Boltzmann transport at a constant relaxation time (r²SCAN's bands fitted to HSE06's, with spin-orbit coupling) predicts that CaCdO₂ (R3̄m, rhombohedral) (temperature: 600, bands: hse06, doping: 21) has a maximum p-type power factor at 600 K (τ = 10 fs) of 108.8 μW/(cm K²), a maximum p-type power factor along the best axis at 600 K (τ = 10 fs) of 113.4 μW/(cm K²) and a p-type power factor anisotropy at 600 K (best-axis peak over worst-axis value at the same doping) of 1.1.